Within r2SCAN meta-GGA, cubic GaSb in No. 216 ((111) equi-biaxial tensile straining with free Poisson relaxation perpendicular to the plane) is found to have a small-strain biaxial modulus of 124 GPa.